DFT results

calcium rhodium phosphide (CaRhP) [I4_1md] / PET-MAD-S 1.6 (machine-learned potential) (remark: without LO-TO splitting) / highest Γ-point phonon frequency: 377 1/cm